Computed values

Formula; Symmetry; System; Theory; Remark; Result
Ge₂SSe; -; two-dimensional structure, isotropic in-plane strain of +1.2%; GGA-PBE; -; "direction-averaged hole mass mh (harmonic mean) 0.388 m_e; E_strained − E_unstrained 1.639 meV atom⁻¹; mean in-plane 2D stress (positive = tensile) 0.522 N/m"
tetragonal Zn₄MgO₅; #82; under biaxial strain of -1% in the (001) plane; GGA-PBEsol; -; "direction-averaged hole mass mh (harmonic mean) 0.565 m_e; E_strained − E_unstrained 0.809 meV atom⁻¹; avg. in-plane stress (+ = tension) -1.019 GPa"
zinc-blende SiGe; F-43m; -; WC; -; "direction-averaged hole mass mh (harmonic mean) 0.143 m_e; shear modulus (VRH average) 56.36 GPa; isotropic Young's modulus in the Voigt–Reuss–Hill (VRH) scheme 137.5 GPa; second-order elastic constant C11 137.9 GPa; second-order elastic constant C12 53.79 GPa"
orthorhombic In₂YLuO₆; #44; -; GGA-PBEsol; -; direction-averaged hole mass mh (harmonic mean) 1.321 m_e
Au2Na3Ag3Se4; Cm; -; RPBE; doubtful; direction-averaged hole mass mh (harmonic mean) 0.427 m_e
ZnCr2S4; Fd-3m; on the lattice of CdCr2S4; r2SCAN meta-GGA; -; "direction-averaged hole mass mh (harmonic mean) 4.216 m_e; largest single-site spin moment (m_max) 2.858 Bohr magnetons"
orthorhombic GeSc₂SeTe₃; #44; under biaxial strain of -1.2% in the (001) plane; GGA-PBE; doubtful: the gap is so narrow that the bands may be inverted; direction-averaged hole mass mh (harmonic mean) 0.334 m_e
rhombohedral AlInPSb; #160; at a pressure of 3 GPa; GGA-PBE; -; direction-averaged hole mass mh (harmonic mean) 0.159 m_e
trigonal Cd₆S₅Se; #156; -; PBE+rVV10L; -; direction-averaged hole mass mh (harmonic mean) 0.339 m_e
orthorhombic Nb₂Ba₂O₇; #36; using the Sr₂Nb₂O₇ cell parameters; SCAN; -; direction-averaged hole mass mh (harmonic mean) 1.602 m_e
cubic caesium lead chloride; #221; -; r2SCAN meta-GGA; -; direction-averaged hole mass mh (harmonic mean) 0.215 m_e
orthorhombic SnGeN₂; #46; under biaxial strain of -1.5% in the (001) plane; GGA-PBEsol; -; "direction-averaged hole mass mh (harmonic mean) 0.567 m_e; E_strained − E_unstrained 5.078 meV atom⁻¹; avg. in-plane stress (+ = tension) -3.852 GPa"
Al4Ga3As7; R3m; +1.5% shear strain between [1-100] and [0001]; r2SCAN meta-GGA; -; direction-averaged hole mass mh (harmonic mean) 0.199 m_e
monoclinic InAl₃N₄; #8; uniaxial strain ∥ [010]: -0.75%; GGA-PBEsol; doubtful; direction-averaged hole mass mh (harmonic mean) 0.763 m_e
cubic hafnium(IV) oxide; -; -; GGA-PBE; -; direction-averaged hole mass mh (harmonic mean) 0.736 m_e
copper difluoride; -; two-dimensional structure, isotropic in-plane strain of +2.4%; PBEsol+U; -; "direction-averaged hole mass mh (harmonic mean) 1.919 m_e; largest single-site spin moment (m_max) 0.789 Bohr magnetons"
monoclinic Nb₂VTaO₁₀; #8; at a pressure of 2.5 GPa; r2SCAN meta-GGA; doubtful: the cells may differ in a second way, such as a distortion that only some of them made, so their differences needn't come from the stated change; direction-averaged hole mass mh (harmonic mean) 2.176 m_e
monoclinic Mo₂SSe₂Te; #6; -; rev-vdW-DF2; -; direction-averaged hole mass mh (harmonic mean) 1.133 m_e
Y2In3AlN6; Cm; -; WC; doubtful; direction-averaged hole mass mh (harmonic mean) 0.721 m_e
Pb3HfTi2O9; Cmmm; at 2 GPa; GGA-PBEsol; doubtful; direction-averaged hole mass mh (harmonic mean) 0.442 m_e
GaB3P4; P-43m; -; revPBE+D3(BJ); -; direction-averaged hole mass mh (harmonic mean) 0.239 m_e
rhombohedral Al₃In₂As₅; #160; under biaxial strain of +1% in the (0001) plane; LAK; -; "direction-averaged hole mass mh (harmonic mean) 0.230 m_e; E_strained − E_unstrained 2.259 meV atom⁻¹; avg. in-plane stress (+ = tension) 1.423 GPa"
Cd2Zn3S3Se2; R3m; -1.6% biaxial strain in the (0001) plane; WC; -; direction-averaged hole mass mh (harmonic mean) 0.339 m_e
wolframite-type scandium orthoniobate; #13; under biaxial strain of +1% in the (001) plane; GGA-PBEsol; doubtful; direction-averaged hole mass mh (harmonic mean) 2.445 m_e
rhombohedral GeSi₇; #160; under biaxial strain of -2% in the (0001) plane; GFN1-xTB (tight binding); doubtful: the gap is so narrow that the bands may be inverted; direction-averaged hole mass mh (harmonic mean) 0.293 m_e
orthorhombic BiCuSCl₂; #63; uniaxial strain ∥ [100]: +2%; PBE+D3(BJ); doubtful; direction-averaged hole mass mh (harmonic mean) 1.154 m_e
cubic barium metatitanate; #221; -; GGA-PBEsol; doubtful; direction-averaged hole mass mh (harmonic mean) 1.101 m_e
tetragonal HSe; #92; -; r2SCAN+D3(BJ); -; "direction-averaged hole mass mh (harmonic mean) 1.673 m_e; shear modulus (VRH average) 5.27 GPa; isotropic Young's modulus in the Voigt–Reuss–Hill (VRH) scheme 13.67 GPa; second-order elastic constant C11 15.67 GPa; second-order elastic constant C12 9.09 GPa"
orthorhombic SnGeSiN₄; #24; -; RPBE; doubtful; direction-averaged hole mass mh (harmonic mean) 1.826 m_e
orthorhombic strontium titanium trioxide; #74; under biaxial strain of -2.4% in the (001) plane; DFT-LDA; -; "direction-averaged hole mass mh (harmonic mean) 1.380 m_e; E_strained − E_unstrained 16.49 meV atom⁻¹; avg. in-plane stress (+ = tension) -9.848 GPa"
trigonal AlBP₂; #156; -; DFT-LDA; -; direction-averaged hole mass mh (harmonic mean) 0.429 m_e
trigonal TiSiC₂; #156; -; GGA-PBE; -; direction-averaged hole mass mh (harmonic mean) 0.694 m_e